With GGA-PBEsol, we obtain for Co2Al3 (R-3m) an elastic stiffness constant C<sub>13</sub> of 74.93 GPa, an elastic stiffness constant C<sub>33</sub> of 306.9 GPa, an elastic stiffness constant C<sub>44</sub> of 56.92 GPa, a largest local spin magnetic moment μ<sub>spin</sub> of 0.567 μ_B, a ν<sub>H</sub> of 0.291 and a longitudinal wave velocity of the polycrystalline aggregate of 6.611 km s⁻¹.

With HSE, we obtain for a Pb atom occupying a Zr lattice site in ZrS (#129) (site fraction 1/16) a near-Fermi-level density of states (DOS, window half-width ≈ 0.4 eV) of 0.442 states/eV per atom.